| compound | symmetry | functional | remark | E<sub>f</sub> [eV/atom] |
|---|---|---|---|---|
| LiInAs | P-3m1 | HSE | - | -0.54 |
| ScNiMg | P-62m, hexagonal | r2SCAN+rVV10 | - | -0.23 |
| Ta<sub>2</sub>Ti<sub>3</sub>VC<sub>3</sub> | P3m1, trigonal | r2SCAN+D3(BJ) | - | -0.69 |
| ordered Si<sub>0.5</sub>Ge<sub>0.5</sub> | P-6m2, hexagonal | RPA@r2SCAN | - | 0.02 |
| Cu8NbTaTi2 | C2/m, no. 12 | GGA-PBEsol | doubtful: it relaxed to a cell whose proportions differ from the given one's by over 8% | -0.09 |
| MoNb<sub>3</sub>C<sub>2</sub>N<sub>2</sub> | P3m1, trigonal | SevenNet-0 (machine-learned potential) | - | -0.44 |
| Si3Ge5 | R3m | vdW-DF-C09 | - | 0.02 |
| YFe2Ga2C | P4/mmm | r²SCAN | - | -0.23 |
| double perovskite NaLa<sub>2</sub>TaO<sub>6</sub> | - | r²SCAN | - | -3.35 |
| TaSi | P-6m2, hexagonal | r²SCAN | - | -0.25 |
| Al<sub>3</sub>B<sub>3</sub>As<sub>4</sub>Sb<sub>2</sub> | P3m1, trigonal | SG4 | - | 0.19 |
| AlGa<sub>3</sub>S<sub>4</sub>F<sub>4</sub> | P3m1, trigonal | PET-MAD-S 1.6+D3(BJ) (machine-learned potential) | - | -1.81 |
| Sc4Cu3Ag | Im-3m | PET-OMAD-S (machine-learned potential) | - | -0.26 |
| ordered In<sub>0.25</sub>Ga<sub>0.75</sub>Sb | P-43m, cubic | SG4 | - | -0.05 |
| Rb2ZnSiTe4 | I-42m | MS2 | doubtful: it includes the strain energy of another functional's geometry | -0.62 |
| ScHf3Ta2 | P-62m | PBEsol+SOC | doubtful: it includes the strain energy of another functional's geometry | 0.15 |
| IrRe<sub>3</sub> | Pm-3m, cubic | RPA@r2SCAN | - | -0.10 |
| Cs<sub>2</sub>LiYI<sub>6</sub> | Fm-3m, cubic | LDA | - | -1.79 |
| Hf<sub>3</sub>MoN<sub>4</sub> | Pmm2, orthorhombic | r²SCAN | - | -1.46 |
| Tl<sub>3</sub>NbSe<sub>4</sub> | I-43m, cubic | r2SCAN-L | - | -0.71 |
| Mg<sub>2</sub>Cd<sub>2</sub>TeS<sub>3</sub> | Cm, monoclinic | r²SCAN | - | -1.10 |
| Ti<sub>2</sub>CoN | Cmcm, orthorhombic | LDA | doubtful: it includes the strain energy of another functional's geometry | -1.23 |
| TiNb<sub>3</sub>S<sub>5</sub>Se<sub>3</sub> | P3m1, trigonal | optB86b-vdW | doubtful: it includes the strain energy of another functional's geometry | -1.11 |
| NiAl<sub>4</sub>Ga | P4/mmm, tetragonal | PET-OMat-S (machine-learned potential) | - | -0.25 |